First-principles data

rhombohedral BaRhCu$_{2}$ (11-20) (R3m), 6.4-Å-thick slab | HSE06 | work function: 2.94 eV
monoclinic Ga$_{4}$Al$_{3}$N$_{3}$P$_{4}$ (Cm), neutral nitrogen-site vacancy (next to 1 Al and 3 Ga), 42-atom supercell, referenced to the pure elements | r²SCAN | defect formation enthalpy ΔH$_{f}$: 3.01 eV
trigonal SrZnBiH (11-20) (P3m1), 9.0-Å-thick slab | HSE06 | VBM depth below vacuum: 4.57 eV
monoclinic Ge$_{5}$Si$_{2}$C (Pm), phosphorus substituting for germanium (site 3 of 5), 1/20 substitution | PET-MAD-S 1.6 (machine-learned potential) | substitution energy E$_{sub}$: 1.01 eV